DFT results

Within a photodiode's simulation (drift-diffusion, with HSE06's gap and carriers and r2SCAN's spectrum), Tl2CeCu2S4 in C2/m, no. 12 (remark: for evenly absorbed light, since the calculation absorbs none) is found to have a saturation photocurrent per unit area of 0.3 A/cm².

ZnIn2SeS3 in P2/m was studied in a photodiode's simulation (drift-diffusion, with HSE06's gap and carriers and r2SCAN+rVV10's spectrum) (remark: for evenly absorbed light, since the calculation absorbs none), where its saturation photocurrent per unit area equals 386.6 A/cm².

Within a photodiode's simulation (drift-diffusion, with HSE06's gap and AMSET on r2SCAN's bands), HfSnO$_{4}$ in Cmmm, no. 65 is found to have a saturation photocurrent per unit area of 2673.9 A/cm² and a photodiode quantum efficiency (QE) at 193 nm of 100 %.